Compound; Space group; Case; Functional; Result
AcRuO3; Pnma; neutral O vacancy, O-rich; r²SCAN+U; formation energy 4.20 eV
ScCu14Al; Pmm2, No. 25; -; r2SCAN; bulk modulus 144 GPa
La4Si2PO8Cl; P21/m, No. 11; -; r2SCAN; volume 16.2 Å³/atom
Y16Si11Te; P-4, No. 81; -; r2SCAN; "density 4.49 g/cm³; energy above competing phases 30 meV/atom; cohesive energy 5.13 eV/atom; states at Fermi level 0.67 per eV per atom"
RbPbBiTeO6; Pmn21, No. 31; -; r2SCAN; "shear modulus 43 GPa; Young's modulus 111 GPa"
Sr9Bi2Te6; P-4m2, No. 115; -; HSE06; "calculated least direct gap 0.80 eV; calculated band gap with spin-orbit coupling 0.30 eV"
CuAl3Si2O10; Pca21; no spin; r2SCAN; volume 10.8 Å³/atom
Mn4AlB5; Cmcm, No. 63; -; r2SCAN; calculated band gap 0.00 eV
Ti7S8; Amm2, No. 38; -; PBEsol; bulk modulus 110 GPa
PbAs2O6; C2/c, No. 15; -; r2SCAN; formation energy -1.32 eV/atom
Na2ZrTeO6; R3; -; r2SCAN; volume 13.2 Å³/atom
Cd2In2Se5; Pm, No. 6; -; HSE06; calculated band gap 1.24 eV
CsSc2ThTe2; P-3m1, No. 164; (10-12)-oriented surface; r2SCAN; work function 2.42 eV
Rb2CoTe3O12; C2/m, No. 12; neutral vacancy on the oxygen sublattice (V_O); r²SCAN+U; change of the net moment by a vacancy 2 μB
RhHf7V7W5O48; P1, No. 1; -; r2SCAN; volume 17.3 Å³/atom
TiVN; P4/nmm, No. 129; -; r2SCAN; magnetic moment 0.00 μB/atom